Simulation summary

## cubic Fe₁₃Co₃ in Pm3̄m, (110) slab
r2SCAN meta-GGA results
surface energy: 2.60 J/m2

## orthorhombic CuMgInTe₃ in C222₁, temperature: 600, bands: hse06, carriers: holes, doping: 19
r2SCAN's bands fitted to HSE06's (with spin-orbit coupling) results
band gap of the bands used, in HSE06 with spin-orbit coupling: 1.23 eV

## CuMg2GaSe4 in I-42m
HSEsol results
net magnetic moment: 0.00 μB/atom

## Sc2GeTe in R-3m
r2SCAN meta-GGA results
remark: without scattering by electrons; metallic, and in good metals electrons carry most of the heat; the lattice part leaves out scattering by electrons, so may be too high
electronic thermal conductivity by Wiedemann Franz at 300 K (PBEsol): 37.00 W/(m K)
lattice thermal conductivity along a at 300 K by the Boltzmann equation in r2SCAN: 9.09 W/(m K)
lattice thermal conductivity along b at 300 K by the Boltzmann equation in r2SCAN: 9.09 W/(m K)
lattice thermal conductivity along c at 300 K by the Boltzmann equation in r2SCAN: 8.98 W/(m K)
mean lattice thermal conductivity with one isotope of each element at 300 K by the Boltzmann equation in r2SCAN: 9.48 W/(m K)
lattice thermal conductivity in its best direction at 300 K by the Boltzmann equation in r2SCAN: 9.09 W/(m K)